Computed values

r2SCAN meta-GGA gives CdFeF5 [Immm] a net magnetic moment μ of 0.00 Bohr magnetons per atom.
r²SCAN+U predicts that Be₂AlVO₆ [P-1] has a net magnetic moment μ of 0.00 Bohr magnetons per atom.
r²SCAN+U gives NiCo₂O₂(BO₃) ludwigite a net magnetic moment μ of 0.33 Bohr magnetons per atom.
r²SCAN+U gives KV₂O₄ [Immm] (remark: the magnetic order is undecided) a net magnetic moment μ of 0.43 Bohr magnetons per atom.
DFT (PBE) predicts that Ta₂WMoC₃ [P3m1] has a net magnetic moment μ of 0.00 Bohr magnetons per atom.
r²SCAN+rVV10 gives Zn(NO₃)₂ (zinc nitrate) [R-3] a net magnetic moment μ of 0.00 Bohr magnetons per atom.
r²SCAN+rVV10 gives K₂TaO₃F [I4mm] a net magnetic moment μ of 0.00 Bohr magnetons per atom.
r2SCAN meta-GGA gives Li2PdF5 [Cc] a net magnetic moment μ of 0.00 Bohr magnetons per atom.
r²SCAN+rVV10 gives Sr₃Fe₂O₅(OH)₂ [Cmmm] a net magnetic moment μ of 0.00 Bohr magnetons per atom.
DFT (PBE) gives Na₃NbSe₄ [P-43m] a net magnetic moment μ of 0.00 Bohr magnetons per atom.
DFT (PBE) gives EuPdAs [P6₃/mmc] a net magnetic moment μ of 2.19 Bohr magnetons per atom.
r2SCAN meta-GGA gives ScNiSi₃ [Cmmm] a net magnetic moment μ of 0.00 Bohr magnetons per atom.
r²SCAN+rVV10 gives Cs2PdSe4 [C2/m] a net magnetic moment μ of 0.00 Bohr magnetons per atom.
r²SCAN+rVV10 predicts that Rb5Te2Br [Imm2] has a net magnetic moment μ of 0.00 Bohr magnetons per atom.
r2SCAN meta-GGA predicts that Sr₃Al₂Te₂O₁₂ [P-4m2] has a net magnetic moment μ of 0.00 Bohr magnetons per atom.
r²SCAN+rVV10 gives Li7Ca6 [R-3m] a net magnetic moment μ of 0.00 Bohr magnetons per atom.